DFT results

| crystal | space group | case | method | result |
|---|---|---|---|---|
| α-Y2Si2O7 | P-1 | -1% uniaxial strain along [001] | B3PW91 | calculated smallest direct gap 6.987 eV |
| orthorhombic NiFe3 | Cmmm | - | MS0 | density of states within about 0.2 eV of the Fermi level 0.720 states/eV per atom; mean Fermi velocity 4.095 10⁵ m/s; spin polarisation near the Fermi level -37.88 %; largest spin moment on one atom 2.675 μB; energy relative to the R-3m structure 17.30 meV/atom |